Simulation summary

When an initially clean rutile SnO₂(110) slab after H adsorption to 14.0 H per nm² (1.29 nm² slab cell) is calculated with r²SCAN+rVV10 (remark: a rebuilt layer, which a real surface needn't reach; electrons probably enter the slab's conduction band, so it's sensitive to the cell and method; from a provisional projection; sensitive to the slab's thickness), the mean ICOHP of the intact back bonds to Sn before the modification (lifted surface O bonded to 2 H of the added atoms) is -6.07 eV and the mean ICOHP of the intact back bonds to Sn after the modification (lifted surface O bonded to 2 H of the added atoms) is -2.99 eV.